First-principles data

1. Sm2MgSi2 (P4/mbm): r²SCAN calculated density 5.51 g/cc, ΔE vs. competing phases -72 meV per atom, D(EF) 0.34 per eV per atom
2. chalcopyrite ZnSiN2: GGA-PBE computed min. direct gap 3.24 eV